Q: What does DFT-HSE06 give for cubic bismuth monotelluride (space group Fm-3m)?
A: The mean density of states in a window of roughly ±0.2 eV centred on EF is 0.785 states/eV per atom and the mean Fermi speed is 12.36 10⁵ m/s.